With r²SCAN, we obtain for Zr3GeN (space group Cmcm) an energy of formation of -1.30 eV per atom.
Calculations on the lutetium copper sulfide LuCuS2 (space group Pnma) with r²SCAN yield an energy of formation of -1.55 eV per atom.
Calculations on rubidium tetracyanoborate (RbBC4N4) (space group I41/a) with r²SCAN+rVV10 yield an energy of formation of -0.03 eV per atom.
With r²SCAN, we obtain for Ni3InN (space group Pm-3m) an energy of formation of -0.13 eV per atom.